rhombohedral Cd1 Ga4 P4 S1 [R3m] was studied in HSE06+D3, where its formation energy equals -0.5 eV per atom.